Computed values

LDA (VWN) gives B20 CoSi (P2_13) a theoretical VBM–CBM gap of 0.00 eV.
GW (G0W0@LDA) gives AlInSb2 (P-4m2) (+2.4% strain applied along the [001] axis) a theoretical VBM–CBM gap of 0.93 eV.